First-principles data

## Hg$_5$S$_2$Se$_2$Te (I$\bar{4}$m2, no. 119)
r2SCAN meta-GGA results
a: 4.386 angstrom
length of lattice vector c: 30.48 angstrom
ρ: 7.661 g/cc
mean nearest-neighbour distance: 2.651 angstrom
min. internuclear distance: 2.592 angstrom

## MoIr$_5$Al$_4$(101) surface (P4/mmm, no. 123), 8.6 Å thick layer
r2SCAN meta-GGA results
DOS near E$_F$ (about ±0.2 eV): 0.433 states/eV per atom

## LaGaOS$_2$ (Pbcm, no. 57), As$_{\mathrm{O}}$ center, sublattice concentration 1/8
DFT (PBEsol) results
total magnetic moment per cell: 1 Bohr magnetons
highest spin moment of any atom: 0.247 Bohr magnetons

## BaMoF$_6$, slab cut parallel to the (11$\bar{2}$0) plane, film thickness ~11 Å, plane indexed on the ordered lattice, Cl replacing the outermost F atoms
r2SCAN meta-GGA results
highest spin moment of any atom: 1.265 Bohr magnetons

## strontium aluminum niobate (Sr$_2$AlNbO$_6$) (I4/m, no. 87), As$_{\mathrm{O}}$ center (site 1 of 2), sublattice concentration 1/24
DFT (PBEsol) results
energy of substitution: 9.1 eV

## Na$_2$ThAs$_2$(10$\bar{1}$1) surface (P$\bar{3}$m1, no. 164), 17.2 Å thick layer
r²SCAN+SOC results
E$_{vac}$ − E$_{VBM}$: 4.5 eV

## GeSiC(100) surface (I$\bar{4}$m2, no. 119), 10.0 Å thick layer
r²SCAN+D3(BJ) results
DOS near E$_F$ (about ±0.2 eV): 0.165 states/eV per atom

## Rh$_2$Zn$_4$GeSi (P$\bar{6}$m2, no. 187), Au$_{\mathrm{Rh}}$ center (next to 3 Ge and 8 Zn), sublattice concentration 1/8
DFT (PBEsol) results
DOS near E$_F$ (about ±0.4 eV): 0.189 states/eV per atom

## ZrTiN (Pmmn), (010) surface, 10.3 Å film
r2SCAN meta-GGA results
workfunction: 3.1 eV

## ScPdZn$_4$ (F$\bar{4}$3m, no. 216), neutral v$_{\mathrm{Sc}}$ center, 24-atom supercell
r2SCAN meta-GGA results
remark: doubtful
DOS near E$_F$ (about ±0.4 eV): 0.419 states/eV per atom

## HfGe$_2$Si$_3$N$_8$ (C2/m, no. 12), Ga$_{\mathrm{Si}}$ center (6-fold site), sublattice concentration 1/6
DFT (PBEsol) results
remark: doubtful
total magnetic moment per cell: 0.000 Bohr magnetons
highest spin moment of any atom: 0.000 Bohr magnetons

## CaPt$_2$ (P6$_3$/mmc, no. 194), neutral v$_{\mathrm{Pt}}$ center (site 1 of 2), 36-atom cell, Pt-rich growth conditions
r2SCAN meta-GGA results
formation enthalpy: 1.5 eV

## Ti$_2$ZnO (Cmcm, no. 63)
r2SCAN meta-GGA results
volume per atom: 12 Å3/atom

## Cd2ZnS2Te (P3m1), (11-20) surface, 6.2 Å film
DFT-LDA results
E$_{vac}$ − E$_{VBM}$: 5.6 eV

## Ca3YAl8 (P3m1)
r2SCAN meta-GGA results
DOS near E$_F$ (about ±0.4 eV): 0.489 states/eV per atom

## CuSe$_2$Cl (P2$_1$/c, no. 14), nanosheet, 3 layers thick
r²SCAN-L results
E$_{vac}$ − E$_{VBM}$: 5.5 eV

## Sc$_2$GeTe (R3m, no. 160)
DFT (PBEsol) results
volume per atom: 23 Å3/atom

## Mg$_3$CdB$_8$ (P6/mmm, no. 191)
RPA@r²SCAN results
ΔH$_f$: 0.0 eV atom⁻¹

## BaIr$_2$BAs(100) surface (I4mm, no. 107), 6.0 Å thick layer
PET-OMAD-S (machine-learned potential) results
surface energy per unit area: 1.4 J/m^2

## LaIrAs2, (11-20) film, about 10 Å thick (on the ordered crystal's own axes), with Y for the outermost La
BLYP results
calculated band gap E$_g$: 0.0 eV

## Hf$_2$NbAl (P4/mmm, no. 123), neutral v$_{\mathrm{Al}}$ center, 32-atom supercell
DFT (PBEsol) results
DOS near E$_F$ (about ±0.4 eV): 0.982 states/eV per atom

## Co$_3$Al$_4$(0001) surface (R$\bar{3}$m, no. 166), 12.8 Å thick layer
HSE03 results
workfunction: 4.4 eV

## D019 Ni$_3$In, Rh$_{\mathrm{In}}$ center, sublattice concentration 1/6
r2SCAN meta-GGA results
DOS near E$_F$ (about ±0.4 eV): 0.932 states/eV per atom
highest spin moment of any atom: 0.812 Bohr magnetons

## Ag5Ga4 (I4/mmm), (110) surface, 14.0 Å film
HSE06 hybrid DFT results
workfunction: 4.3 eV

## CdZn$_4$SeTe$_4$ (Imm2, no. 44)
DFT (PBEsol) results
K$_0$: 51 GPa

## Rb$_4$CaBr$_6$ (R$\bar{3}$c, no. 167), neutral v$_{\mathrm{Ca}}$ center, 44-atom supercell, elemental reference states
DFT (PBEsol) results
formation enthalpy: 8.5 eV

## niobium nitride (NbN) (I4$_1$md, no. 109), (110) facet, 4.1 Å thick layer
MACE-MPA-0+D3(BJ) (machine-learned potential) results
surface energy per unit area: 3.2 J/m^2

## YPt$_4$Ge(001) surface (Pmma, no. 51), 6.8 Å thick layer
r²SCAN+SOC results
remark: doubtful: it includes the strain energy of another functional's geometry
surface energy per unit area: 1.0 J/m^2

## Y$_3$Pt$_2$Ni (P2$_1$/m, no. 11)
r2SCAN meta-GGA results
volume per atom: 22 Å3/atom

## Zr$_2$NiAu$_3$Al$_2$ (P3m1, no. 156), neutral Al$_{\mathrm{Ni}}$ center, 32-atom supercell
r2SCAN meta-GGA results
average displacement of first-nearest-neighbor atoms away from the defect site: 0.064 angstrom
displacement d$_{max}$ of the most displaced host atom: 0.242 angstrom

## Sn$_3$Ge$_3$Si$_8$ (R3m, no. 160), H$_{\mathrm{Ge}}$ center (site 3 of 3), sublattice concentration 1/9
HSE06 hybrid DFT results
energy of substitution: 2.3 eV

## La2AuZnSi2 (P-6m2)
HSE06 hybrid DFT results
DOS near E$_F$ (about ±0.4 eV): 0.545 states/eV per atom